Within RPBE//rev-vdW-DF2, CH3N(C)CH2CH2NCH on the mixed aluminum/nickel-terminated NiAl (110) surface (remark: the same calculation in rev-vdW-DF2 missed its lab check) is found to have an energy of formation from CH4(g), NH3(g) and H2(g) of 8.68 eV.

Cl on O's site in amorphous InGaZnO4 of low density (4.75 g/cm³) (at an O site originally bonded to Ga at 1.83 Å, Zn at 2.00 Å, In at 2.06 Å, Fermi level at the conduction band minimum, against ½Cl2 and ½O2) was studied in HSE06 (relaxed in HSE06) (remark: a learned potential made the glass; not checked against measurements; one site in one model; the ion has left its site, so it's more like an interstitial near a neutral vacancy), where its defect formation energy E^f[X^q] for q = -1 equals 2.21 eV.

Within r²SCAN, interstitial H near the Si(001)/Si4O5N2 interface (1.9 Å into the amorphous Si4O5N2 from interface 2, bonded to 1 N at charge +1, bonded to 1 Si at charge -1, Fermi level at the VBM of Si, against H2 molecules) (remark: one site in one model; not checked against measurements) is found to have an E^f (q = +1) of 0.05 eV and an E^f (q = 0) of 1.12 eV.

Within HISS, interstitial Cl in amorphous In-Zn oxide (In:Zn = 1:2) (at a site where it rests at charge -1 as a chloride ion, with Cl bonded to Zn at 2.60 Å, In at 2.64 Å, Zn at 2.69 Å, Zn at 2.77 Å, Fermi level at the conduction band minimum, against ½Cl2) (remark: a learned potential made the glass; not checked against measurements; one site in one model) is found to have a defect formation energy E^f[X^q] for q = -1 of -1.05 eV.

Within r2SCAN+rVV10//rev-vdW-DF2, surface-bound Al(CH3) on aluminum-terminated RuAl(100) (remark: the same calculation in rev-vdW-DF2 missed its lab check) is found to have a formation energy referenced to solid Al and gas-phase CH4 and H2 of 1.31 eV.

Within RPBE//rev-vdW-DF2, surface-bound MoH2 on silicon-terminated Mo5Si3(110) (remark: the same calculation in rev-vdW-DF2 missed its lab check) is found to have a ΔE_f vs. Mo(s) and H2(g) of 0.61 eV.

oxygen vacancy (V_O) close to the interface between amorphous HfO2 and amorphous InGaZnO4 (2.0 Å into the amorphous InGaZnO4 from interface 2, at a site bonded to 2 Ga + 1 In + 1 Zn, Fermi level at the VBM of amorphous InGaZnO4, against O2 molecules) was studied in HSE (remark: one site in one model; a nearby site is lower; a lower state of another sort isn't counted; not converged with the cell's size; a lower structure may be missing; not checked against measurements), where its E^f (q = +2) equals -1.89 eV.

CH3NH adsorbed on Al-terminated γ-TiAl(110) was studied in RPBE//rev-vdW-DF2 (remark: the same calculation in rev-vdW-DF2 missed its lab check), where its energy of formation from CH4(g), NH3(g) and H2(g) equals 0.62 eV.

Within HISS, a substitutional nitrogen impurity (N_O) in an amorphous oxide of In and Ga in the atomic ratio 1:1 (at an O site originally bonded to Ga at 1.82 Å, Ga at 2.01 Å, In at 2.16 Å, In at 2.20 Å, Fermi level at the conduction band minimum, against ½N2 and ½O2) (remark: a learned potential made the glass; not checked against measurements, and a related check on crystals missed; one site in one model; includes a lasting rearrangement of the glass) is found to have a defect formation energy E^f[X^q] for q = -1 of 4.03 eV.

Within rev-vdW-DF2, CHOH on CH2CHCH2-precovered Rh(111) (3.0 CH2CHCH2/nm²) (1.01 nm² cell) (remark: this method missed its lab check on clean surfaces) is found to have an energy of formation from CH4(g), H2O(g) and H2(g) of 1.31 eV and a change in adsorption energy relative to the clean surface (positive = weaker binding) of 0.11 eV.

a-In-Ga-Zn-O (In:Ga:Zn = 2:3:1) containing an F_i defect (at a site where it rests at charge -1 as a fluoride ion, with F bonded to Zn at 1.99 Å, In at 2.22 Å, Fermi level at the conduction band minimum, against ½F2) was studied in r²SCAN (remark: a learned potential made the glass; not checked against measurements; one site in one model), where its defect formation energy E^f[X^q] for q = -1 equals -3.08 eV.

TiCpCl2 adsorbed on Al-terminated Al3Ti(110) was studied in optB88-vdW//rev-vdW-DF2 (remark: the same calculation in rev-vdW-DF2 missed its lab check), where its ΔE_f [Ti(s), CH4(g), HCl(g), H2(g) reference] equals 0.58 eV.

oxygen vacancy (V_O) close to the interface between amorphous ZrO2 and amorphous Al2O3 (5.7 Å into the amorphous ZrO2 from interface 1, at a site bonded to 3 Zr, Fermi level at the VBM of amorphous ZrO2, against O2 molecules) was studied in r²SCAN (remark: one site in one model; a lower structure may be missing; not checked against measurements), where its E^f (q = +2) equals -0.91 eV.

the Ir adatom on H-precovered Ir(211) (5.5 H/nm²) (1.09 nm² cell) was studied in optB88-vdW//rev-vdW-DF2 (remark: the same calculation in rev-vdW-DF2 missed its lab check on clean surfaces), where its formation energy with respect to Ir(s) equals 1.02 eV and its change in adsorption energy relative to the clean surface (positive = weaker binding) equals 0.53 eV.

N(CH3)2 adsorbed on Mo(110) with an O precoverage of 10.7 nm⁻² (1.12 nm² cell) was studied in RPBE//rev-vdW-DF2 (remark: the same calculation in rev-vdW-DF2 missed its lab check on clean surfaces; the layer has a lower arrangement that the search missed), where its energy of formation from CH4(g), NH3(g) and H2(g) equals 2.11 eV and its change in adsorption energy relative to the clean surface (positive = weaker binding) equals 0.29 eV.

the Mo2N(001) slab (β phase, Mo/N termination) with MoO2(HCl)(NH) adsorbed was studied in r2SCAN+rVV10//rev-vdW-DF2 (remark: the same calculation in rev-vdW-DF2 missed its lab check; some starts fell apart, so it may be short-lived), where its formation energy E_f with respect to solid molybdenum and gaseous HCl, NH3, H2O and H2 equals -2.98 eV.

Within optB88-vdW//rev-vdW-DF2, cyclo[C(C(C)(CH3))CHCC(CH2)CHCH]* on Ru(0001) (remark: the same calculation in rev-vdW-DF2 missed its lab check) is found to have a formation energy w.r.t. CH4(g) + H2(g) of 8.31 eV.

Within optB88-vdW//rev-vdW-DF2, H adatom on Al/Co-terminated CoAl(110) (remark: the same calculation in rev-vdW-DF2 missed its lab check) is found to have a ΔE_form, H2(g) reference of -0.68 eV.

SiBrN(CH3)2 adsorbed on Si-terminated C54-TiSi2(111) was studied in r2SCAN+rVV10//rev-vdW-DF2 (remark: the same calculation in rev-vdW-DF2 missed its lab check), where its formation energy with respect to gaseous CH4, NH3, SiH4, HBr and H2 equals 0.01 eV.

Within optB88-vdW//rev-vdW-DF2, surface-bound CHCCC on aluminum-terminated Al3Ta(110) (remark: the same calculation in rev-vdW-DF2 missed its lab check) is found to have a formation energy w.r.t. CH4(g) + H2(g) of 6.57 eV.

Within RPBE//rev-vdW-DF2, Ni(cyclo[C(CHCH3)CHCHCHCH]) adsorbed on Si-terminated NiSi2(111) (remark: the same calculation in rev-vdW-DF2 missed its lab check; a bond is so stretched that an adsorbate may be little more than its pieces) is found to have a formation energy referenced to solid Ni and gas-phase CH4 and H2 of 7.73 eV.

Within r²SCAN, a-In-Ga-Zn-O (In:Ga:Zn = 4:1:1) containing an O_i defect (at a site where it rests at charge 0 as a peroxide ion, with O bonded to In at 2.15 Å, In at 2.37 Å, and O bonded to In at 2.15 Å, In at 2.28 Å, In at 2.38 Å, Fermi level at the conduction band minimum, against ½O2) (remark: a learned potential made the glass; not checked against measurements, and a related check on crystals missed; a single hole may be bound too weakly; one site in one model) is found to have a defect formation energy E^f[X^q] for q = -1 of 0.54 eV.

Within RPBE//rev-vdW-DF2, CCC adsorbed on Si-terminated PtSi(011) (axes b < a < c) (remark: the same calculation in rev-vdW-DF2 missed its lab check; the surface itself rearranges) is found to have a formation energy w.r.t. CH4(g) + H2(g) of 7.41 eV.

Within rev-vdW-DF2, SiCl2F on the mixed cobalt/silicon-terminated CoSi (100) surface (remark: this method missed its lab check) is found to have a formation energy referenced to gas-phase HF, SiH4, HCl and H2 of -4.22 eV.

surface-bound TaCl2 on silicon-terminated TaSi2(10-12) was studied in RPBE//rev-vdW-DF2 (remark: the same calculation in rev-vdW-DF2 missed its lab check), where its formation energy referenced to solid Ta and gas-phase HCl and H2 equals -2.37 eV.

missing O atom near the interface of an Al2O3 film on GaN(0001) (1.1 Å into the amorphous Al2O3 from interface 2, the N face, (000-1), of GaN against Al2O3, at a site bonded to 3 Al, Fermi level at the VBM of GaN, against O2 molecules) was studied in HSE (remark: one site in one model; not checked against measurements), where its E^f (q = +1) equals 4.43 eV.

Within optB88-vdW//rev-vdW-DF2, WF2 adsorbed on Si-terminated t-WSi2(112) (remark: the same calculation in rev-vdW-DF2 missed its lab check; some starts fell apart, so it may be short-lived) is found to have a formation energy referenced to solid W and gas-phase HF and H2 of -1.42 eV.

Within HSE, an O vacancy in amorphous In-Zn oxide (In:Zn = 1:3) (mean over 3 sites with 4 Zn around the O site, Fermi level at the conduction band minimum, against ½O2) (remark: a learned potential made the glass; not checked against measurements; some of its traps are shallow in r2SCAN, and may ionise in a larger cell) is found to have a defect formation energy E^f[X^q] for q = 0 of 3.55 eV.

Hf(HN(CH3)2)(N(CH3)2)2CpN adsorbed on Hf/N-terminated HfN(100) was studied in rev-vdW-DF2 (remark: this method missed its lab check; the program warned about an electronic state), where its ΔE_f [Hf(s), CH4(g), NH3(g), H2(g) reference] equals 5.45 eV.

Rh(CH3CH(CH2)CH3)Cl2 on Al/Rh-terminated RhAl(110) was studied in optB88-vdW//rev-vdW-DF2 (remark: the same calculation in rev-vdW-DF2 missed its lab check), where its ΔE_f [Rh(s), CH4(g), HCl(g), H2(g) reference] equals 0.62 eV.

BN(C(CH3)(NCH(CH3)2))(CH(CH3)2) in the adsorbed state on (0001)-oriented cobalt was studied in rev-vdW-DF2 (remark: this method missed its lab check), where its formation energy referenced to gas-phase BH3, NH3, CH4 and H2 equals 3.66 eV.

Within HSE06 (relaxed in HSE06), a-In-Ga-Zn-O (In:Ga:Zn = 10:1:1) containing an O_i defect (at a site where it rests at charge 0 as a peroxide ion, with O bonded to In at 2.29 Å, In at 2.37 Å, and O bonded to Zn at 2.07 Å, In at 2.18 Å, In at 2.30 Å, Fermi level at the conduction band minimum, against ½O2) (remark: a learned potential made the glass; not checked against measurements, and a related check on crystals missed; one site in one model) is found to have a defect formation energy E^f[X^q] for q = 0 of 1.11 eV, a defect formation energy E^f[X^q] for q = -1 of 0.45 eV and a defect formation energy E^f[X^q] for q = -2 of -0.25 eV.